According to HSE06 on r2SCAN geometries, an O atom (neighbours Zn at 1.94 Å (which has 4 O), In at 2.03 Å (5 O), In at 2.08 Å (3 O); 3.32 Å from the defect) at interstitial H (charge -1; as H on metal; nearest metals In at 1.7 Å, Zn at 2.8 Å, Ga at 3.6 Å and Ga at 3.8 Å) in a-InGaZnO<sub>4</sub> at a low density of 4.75 g/cm³ (remark: such values missed their lab check; a learned potential made the glass; usually not the lowest form at this charge) has a ¹⁷O quadrupole coupling constant (C_Q) of 5.35 MHz and an EFG asymmetry parameter η of 0.38.